DFT results

Ti3GeN2 [P63/mmc] by LDA (remark: doubtful: it includes the strain energy of another functional's geometry) => ΔEf -1.87 eV atom⁻¹
Pt1 S8 Sn2 Zr1 [C2/m] by TM (remark: doubtful: it includes the strain energy of another functional's geometry) => ΔEf -0.75 eV atom⁻¹
Cu2 In1 Sn1 [Amm2] by rVV10 (remark: doubtful: it includes the strain energy of another functional's geometry) => ΔEf 0.06 eV atom⁻¹
Cd1 Li2 Si1 Te4 [I4̄2m] by PBEsol => ΔEf -0.47 eV atom⁻¹